According to PET-MAD-S 1.6 (machine-learned potential), hexagonal Sb1 Sc2 Se1 in P-6m2, No. 187 has a lowest ω_opt(Γ) (< 0 if imaginary) of 132.4 cm⁻¹.
At the rev-vdW-DF2 level, monoclinic Ag2 Au1 Cu2 in Cm, No. 8 (remark: doubtful: it includes the strain energy of another functional's geometry) shows an energy of mixing ΔE_mix (reference states: Au3Cu2 and Ag3Cu2, both in space group C2/m) of -22.23 meV atom⁻¹.
At the SevenNet-0 (machine-learned potential) level, monoclinic Co2 Ni2 Pt1 in C2/m, No. 12 shows an atomic volume of 11.9 Å^3/atom.
According to PBEsol+D3(BJ), rhombohedral Al1 In1 O3 in R3m, No. 160 (ε_[11-20] = +1.5%, uniaxial) has an atomic volume of 11.0 Å^3/atom.